Calculated properties

C34H20N2O8 (P-1, #2); r2SCAN+rVV10; electrons per atom (filled shells, C 2p) 2.6; band centre from the valence band top (filled shells, C 2p) -5.82 eV; electrons per atom (filled shells, H 1s) 0.6; band centre from the valence band top (filled shells, H 1s) -6.72 eV; electrons per atom (filled shells, O 2p) 4.6; band centre from the valence band top (filled shells, O 2p) -5.03 eV
Na3CuSb3 (C2/m, #12); r2SCAN+rVV10; electrons per atom (filled shells, Cu 3d) 9.8; band centre from the Fermi level (filled shells, Cu 3d) -2.87 eV; electrons per atom (filled shells, Sb 5s) 1.7; band centre from the Fermi level (filled shells, Sb 5s) -9.34 eV; electrons per atom (filled shells, Sb 5p) 3.9; band centre from the Fermi level (filled shells, Sb 5p) -2.57 eV
C28H16Cu2FeN12 (P-1); r2SCAN+rVV10; electrons per atom (filled shells, N 2p) 3.5; band centre from the valence band top (filled shells, N 2p) -5.09 eV; electrons per atom (filled shells, H 1s) 0.6; band centre from the valence band top (filled shells, H 1s) -7.20 eV
Na3ScSb2Te6 (C2/m, #12); r2SCAN+rVV10; electrons per atom (filled shells, Sc 3d) 1.6; band centre from the valence band top (filled shells, Sc 3d) -2.12 eV; electrons per atom (filled shells, Sb 5s) 1.9; band centre from the valence band top (filled shells, Sb 5s) -8.61 eV; electrons per atom (filled shells, Sb 5p) 2.6; electrons per atom (filled shells, Te 5s) 1.8
Pd5TlSb (P4/mmm, #123); r²SCAN; electrons per atom (filled shells, Pd 4d) 9.4; band centre from the Fermi level (filled shells, Pd 4d) -2.92 eV; electrons per atom (filled shells, Tl 6s) 1.3; band centre from the Fermi level (filled shells, Tl 6s) -7.09 eV; electrons per atom (filled shells, Tl 6p) 1.9; band centre from the Fermi level (filled shells, Tl 6p) -3.67 eV
ScNiRuZn (Pmmm, #47); r²SCAN; electrons per atom (filled shells, Zn 3d) 9.9; band centre from the Fermi level (filled shells, Zn 3d) -6.94 eV
Nb6Mo3Mn (P21/m); r²SCAN; electrons per atom (filled shells, Nb 4d) 4.2; band centre from the Fermi level (filled shells, Nb 4d) -2.01 eV; electrons per atom (filled shells, Mo 4d) 5.3; band centre from the Fermi level (filled shells, Mo 4d) -2.04 eV; electrons per atom (filled shells, Mn 3d) 5.6; band centre from the Fermi level (filled shells, Mn 3d) -2.46 eV
LaMoO4Cl (P21/c, #14); r²SCAN; electrons per atom (filled shells, La 5d) 1.1; band centre from the valence band top (filled shells, La 5d) -2.71 eV; electrons per atom (filled shells, La 4f) 0.2; band centre from the valence band top (filled shells, La 4f) -1.82 eV; electrons per atom (filled shells, Mo 4d) 3.3; band centre from the valence band top (filled shells, Mo 4d) -4.20 eV
C16H11NOS (Cc); r2SCAN+rVV10; electrons per atom (filled shells, N 2p) 3.6; band centre from the valence band top (filled shells, N 2p) -3.57 eV; electrons per atom (filled shells, S 3p) 3.9; band centre from the valence band top (filled shells, S 3p) -2.69 eV
Na2Cr(AsO4)(CO3) (P21/m, #11); r2SCAN+U; electrons per atom (filled shells, As 4p) 1.2; band centre from the valence band top (filled shells, As 4p) -5.27 eV; electrons per atom (filled shells, O 2p) 4.9; band centre from the valence band top (filled shells, O 2p) -3.12 eV
KCON5 (P21/c, #14); r²SCAN; electrons per atom (filled shells, K 3p) 6.0; band centre from the valence band top (filled shells, K 3p) -11.98 eV; electrons per atom (filled shells, C 2p) 2.0; band centre from the valence band top (filled shells, C 2p) -5.73 eV; electrons per atom (filled shells, O 2p) 4.6; band centre from the valence band top (filled shells, O 2p) -2.94 eV
Hg2SeAt (C2, #5); r2SCAN+rVV10; electrons per atom (filled shells, Hg 5d) 9.9; band centre from the valence band top (filled shells, Hg 5d) -6.53 eV; electrons per atom (filled shells, Se 4p) 4.8; band centre from the valence band top (filled shells, Se 4p) -2.68 eV; electrons per atom (filled shells, At 6p) 5.5; band centre from the valence band top (filled shells, At 6p) -1.58 eV
LiAlBr4 (I-4, #82); r2SCAN+rVV10; electrons per atom (filled shells, Al 3p) 1.6; electrons per atom (filled shells, Br 4p) 5.4; band centre from the valence band top (filled shells, Br 4p) -1.27 eV
Ba8RhN2 (C2/m, #12); r2SCAN+rVV10; electrons per atom (filled shells, Ba 5p) 6.0; band centre from the Fermi level (filled shells, Ba 5p) -13.96 eV; electrons per atom (filled shells, Rh 4d) 9.1; band centre from the Fermi level (filled shells, Rh 4d) -1.68 eV; electrons per atom (filled shells, N 2p) 4.7; band centre from the Fermi level (filled shells, N 2p) -1.94 eV
Cs3Ru2As3 (P21/m, #11); r2SCAN+rVV10; electrons per atom (filled shells, Cs 5p) 5.9; band centre from the Fermi level (filled shells, Cs 5p) -10.34 eV; electrons per atom (filled shells, Ru 4d) 7.4; band centre from the Fermi level (filled shells, Ru 4d) -2.61 eV; electrons per atom (filled shells, As 4s) 1.7; band centre from the Fermi level (filled shells, As 4s) -11.16 eV
In6IrCl10 (P-1); r2SCAN+rVV10; electrons per atom (filled shells, In 5s) 1.1; band centre from the Fermi level (filled shells, In 5s) -4.66 eV; electrons per atom (filled shells, In 5p) 1.4; electrons per atom (filled shells, Ir 5d) 8.2; band centre from the Fermi level (filled shells, Ir 5d) -1.66 eV; electrons per atom (filled shells, Cl 3p) 5.4
CaMoSbO6 (C2/c, #15); r2SCAN+U; electrons per atom (filled shells, O 2p) 5.0; band centre from the valence band top (filled shells, O 2p) -3.45 eV
GaMoSbO6 (P42nm, #102); r²SCAN; electrons per atom (filled shells, Sb 5s) 0.8; band centre from the valence band top (filled shells, Sb 5s) -10.25 eV; electrons per atom (filled shells, Sb 5p) 1.1; band centre from the valence band top (filled shells, Sb 5p) -7.08 eV; electrons per atom (filled shells, O 2p) 5.0; band centre from the valence band top (filled shells, O 2p) -5.00 eV
CuP3O9 (Cc, #9); r²SCAN; electrons per atom (filled shells, Cu 3d) 8.8; band centre from the valence band top (filled shells, Cu 3d) -3.47 eV; electrons per atom (filled shells, P 3p) 1.1; band centre from the valence band top (filled shells, P 3p) -6.00 eV; electrons per atom (filled shells, O 2p) 5.0; band centre from the valence band top (filled shells, O 2p) -3.11 eV
YMgAg4Al2 (R-3m, #166); r²SCAN; electrons per atom (filled shells, Y 4d) 2.2; band centre from the Fermi level (filled shells, Y 4d) -2.11 eV; electrons per atom (filled shells, Ag 4d) 9.8; band centre from the Fermi level (filled shells, Ag 4d) -5.53 eV; electrons per atom (filled shells, Al 3p) 2.9; band centre from the Fermi level (filled shells, Al 3p) -2.82 eV
La2ScRh4As3 (P-4m2); r²SCAN; electrons per atom (filled shells, Rh 4d) 8.3; band centre from the Fermi level (filled shells, Rh 4d) -2.83 eV; electrons per atom (filled shells, As 4s) 1.5; band centre from the Fermi level (filled shells, As 4s) -11.93 eV; electrons per atom (filled shells, As 4p) 3.5; band centre from the Fermi level (filled shells, As 4p) -4.22 eV
Na3Sc2PaS6 (C2/m, #12); r²SCAN; electrons per atom (filled shells, Sc 3d) 1.7; electrons per atom (filled shells, Pa 6d) 2.5; electrons per atom (filled shells, Pa 5f) 1.8; band centre from the Fermi level (filled shells, Pa 5f) -1.79 eV; electrons per atom (filled shells, S 3p) 4.8; band centre from the Fermi level (filled shells, S 3p) -4.40 eV
CsPrSiO4 (P21/m, #11); r²SCAN; electrons per atom (filled shells, O 2p) 5.1; band centre from the valence band top (filled shells, O 2p) -1.65 eV
Tl4NpO5 (I4/m, #87); r2SCAN+U; electrons per atom (filled shells, Tl 6s) 1.7; band centre from the valence band top (filled shells, Tl 6s) -3.79 eV; electrons per atom (filled shells, Tl 6p) 0.7; band centre from the valence band top (filled shells, Tl 6p) -3.26 eV; electrons per atom (filled shells, Np 6d) 1.7; band centre from the valence band top (filled shells, Np 6d) -4.13 eV